DFT results

Crystal	Symmetry	Case	Theory	Remark	Result
hexagonal SnSi3	P-6m2	-	DFT (PBEsol)	-	electronic DOS in a window of about ±0.2 eV centered on the Fermi energy 0.123 states/eV per atom
orthorhombic LuCoC2	Amm2	-	SCAN+rVV10	-	electronic DOS in a window of about ±0.2 eV centered on the Fermi energy 0.347 states/eV per atom
tetragonal SrMgAu2	P4/mmm	-	DFT (PBEsol)	-	electronic DOS in a window of about ±0.2 eV centered on the Fermi energy 0.455 states/eV per atom; polycrystalline shear modulus in the Voigt-Reuss-Hill approximation 24.44 GPa; polycrystalline Young's modulus (Hill) 64.73 GPa; C11 76.26 GPa; C12 49.38 GPa; C13 48.05 GPa
trigonal HfSn2Te6	P-3m1	(0001) in-plane biaxial strain of +2%	HSE06+D3(BJ)	-	electronic DOS in a window of about ±0.2 eV centered on the Fermi energy 0.141 states/eV per atom; E(ε) − E(0) 6.262 meV atom⁻¹; mean in-plane stress σ_∥ (positive = tensile) 1.729 GPa
tetragonal V8Rh	I4/mmm	uniaxially strained by +2.4% along [001], zero transverse strain	DFT (PBEsol)	-	electronic DOS in a window of about ±0.2 eV centered on the Fermi energy 1.113 states/eV per atom; E(ε) − E(0) 6.881 meV atom⁻¹; uniaxial stress (tension positive) 7.221 GPa
tetragonal ZnSn4SeTe4	I4mm	-	HISS	-	electronic DOS in a window of about ±0.2 eV centered on the Fermi energy 0.036 states/eV per atom
Au2AgZn	Cmmm	-	DFT (PBEsol)	-	electronic DOS in a window of about ±0.2 eV centered on the Fermi energy 0.291 states/eV per atom; mean Fermi speed 9.421 10⁵ m/s; polycrystalline shear modulus in the Voigt-Reuss-Hill approximation 25.50 GPa; polycrystalline Young's modulus (Hill) 72.14 GPa; isotropically averaged Drude plasma energy 7.595 eV; (ρλ)_avg over directions 9.829 10⁻¹⁶ Ω m²
cubic Mo3Pt	Pm-3n	lattice parameters set to Nb3Pt values	WC	doubtful: the average over energy may be far from the value at the Fermi level itself, and can even change the other way	electronic DOS in a window of about ±0.2 eV centered on the Fermi energy 1.251 states/eV per atom
rhombohedral Ga5PSb4	R3m	lattice parameters set to In5PSb4 values	hybrid DFT (HSE06)	-	electronic DOS in a window of about ±0.2 eV centered on the Fermi energy 0.044 states/eV per atom
orthorhombic TiW2C2	Immm	-	r2SCAN+D3(BJ)	-	electronic DOS in a window of about ±0.2 eV centered on the Fermi energy 0.393 states/eV per atom; isotropically averaged Drude plasma energy 4.828 eV; (ρλ)_avg over directions 11.52 10⁻¹⁶ Ω m²
trigonal NbReSeTe3	P3m1	-	r2SCAN+rVV10	doubtful: two programs disagree under rVV10	electronic DOS in a window of about ±0.2 eV centered on the Fermi energy 0.537 states/eV per atom; largest local spin magnetic moment μ_spin 0.694 μB
trigonal Sc3Ag2Al	P-3m1	-	DFT (LDA)	-	electronic DOS in a window of about ±0.2 eV centered on the Fermi energy 0.793 states/eV per atom
MgVGe	P4/nmm	-	DFT (r2SCAN)	-	electronic DOS in a window of about ±0.2 eV centered on the Fermi energy 0.497 states/eV per atom; isotropically averaged Drude plasma energy 3.165 eV; bare in-plane plasma frequency ω_p,ab 3.785 eV; c-axis Drude plasma frequency 1.184 eV; (ρλ)_avg over directions 18.54 10⁻¹⁶ Ω m²; product of resistivity and electron mean free path in the ab plane 13.33 10⁻¹⁶ Ω m²
cubic Zr3InC	Pm-3m	-	DFT (LDA)	-	electronic DOS in a window of about ±0.2 eV centered on the Fermi energy 0.500 states/eV per atom
tetragonal FeRh2In	P4/mmm	P = 12 GPa	DFT (r2SCAN)	-	electronic DOS in a window of about ±0.2 eV centered on the Fermi energy 0.577 states/eV per atom; mean Fermi speed 3.307 10⁵ m/s; spin polarization near the Fermi level -45.66 %; largest local spin magnetic moment μ_spin 3.422 μB
monoclinic AgAuS2	C2/m	uniaxial [100] strain of +1%	r2SCAN-L	-	electronic DOS in a window of about ±0.2 eV centered on the Fermi energy 0.100 states/eV per atom
cubic Ti2NbCu	Fm-3m	-	optB86b-vdW	-	electronic DOS in a window of about ±0.2 eV centered on the Fermi energy 0.944 states/eV per atom; mean Fermi speed 2.675 10⁵ m/s
cubic Ti3Sn	Pm-3m	-	DFT (r2SCAN)	-	electronic DOS in a window of about ±0.2 eV centered on the Fermi energy 1.216 states/eV per atom; mean Fermi speed 1.895 10⁵ m/s
Sr2MgZn	P4/mmm	+1.12% shear strain between [100] and [001]	HISS	-	electronic DOS in a window of about ±0.2 eV centered on the Fermi energy 0.680 states/eV per atom; mean Fermi speed 4.431 10⁵ m/s; E(ε) − E(0) 0.288 meV atom⁻¹; shear stress 0.248 GPa
rhombohedral Pt3TeSe5	R3	-	rVV10	-	electronic DOS in a window of about ±0.2 eV centered on the Fermi energy 0.286 states/eV per atom
tetragonal Fe2Co	I4/mmm	P = 16 GPa	DFT (r2SCAN)	-	electronic DOS in a window of about ±0.2 eV centered on the Fermi energy 0.385 states/eV per atom; mean Fermi speed 5.637 10⁵ m/s; spin polarization near the Fermi level -30.86 %; largest local spin magnetic moment μ_spin 2.849 μB
tetragonal Cu2ZnPbS4	I-42m	-	DFT (r2SCAN)	-	electronic DOS in a window of about ±0.2 eV centered on the Fermi energy 0.264 states/eV per atom
orthorhombic Pb2HgSeTe2	Imm2	-	r2SCAN-L	-	electronic DOS in a window of about ±0.2 eV centered on the Fermi energy 0.315 states/eV per atom
Mo2GaC MAX phase	P63/mmc	uniaxial [1-100] strain of +1%	OFR2	-	electronic DOS in a window of about ±0.2 eV centered on the Fermi energy 0.576 states/eV per atom
MAX-phase Nb2GeC	-	-	vdW-DF2	-	electronic DOS in a window of about ±0.2 eV centered on the Fermi energy 0.400 states/eV per atom
orthorhombic Ir5Al3	Cmmm	-	hybrid DFT (HSE06)	-	electronic DOS in a window of about ±0.2 eV centered on the Fermi energy 0.362 states/eV per atom
Ca3Al4Zn2	P-62m	-	HISS	doubtful	electronic DOS in a window of about ±0.2 eV centered on the Fermi energy 0.337 states/eV per atom
hexagonal HfAuAl	P63/mmc	lattice parameters set to NbAuAl values	r2SCAN-L	-	electronic DOS in a window of about ±0.2 eV centered on the Fermi energy 0.730 states/eV per atom
trigonal Hf2TaSe3Te3	P3m1	(0001) in-plane biaxial strain of -1.5%	TM	-	electronic DOS in a window of about ±0.2 eV centered on the Fermi energy 0.429 states/eV per atom
trigonal MgYCu2Ga2	P-3m1	-	r2SCAN+rVV10	-	electronic DOS in a window of about ±0.2 eV centered on the Fermi energy 0.450 states/eV per atom
tetragonal LaAl2Sb	P4/mmm	-	DFT (r2SCAN)	-	electronic DOS in a window of about ±0.2 eV centered on the Fermi energy 0.458 states/eV per atom
orthorhombic ScIrGa2	Cmcm	uniaxial [010] strain of -1.5%	hybrid DFT (HSE06)	-	electronic DOS in a window of about ±0.2 eV centered on the Fermi energy 0.439 states/eV per atom; E(ε) − E(0) 1.633 meV atom⁻¹; uniaxial stress (tension positive) -2.294 GPa